Calculated properties

According to LDA, a 2D sheet of ordered GeS₀.₅Se₀.₅ (uniaxial ΔL/L0 = +1% along the in-plane direction orthogonal to a shortest lattice vector) has a computed VBM–CBM gap of 0.91 eV.

At the r2SCAN+rVV10 level, ScBP₂ (P3̄m1, trigonal) (at 2.5 GPa) shows a computed VBM–CBM gap of 0.00 eV.

At the PBE0 level, ordered Ge₀.₂₅Si₀.₇₅O₂ (P3, trigonal) shows a computed VBM–CBM gap of 7.48 eV.

At the PBE0 level, TiSiO₄ (titanium orthosilicate) (Cmmm, orthorhombic) (uniaxial strain ∥ [001]: +2%) shows a computed VBM–CBM gap of 3.35 eV.